Simulation summary

According to r²SCAN+U+rVV10, Cs2LiNiI6 (P-3m1) has a formation energy per atom of -1.04 eV per atom. At the r2SCAN meta-GGA level, Ni5Ga2Si (I4/mmm) shows a formation energy per atom of -0.34 eV per atom.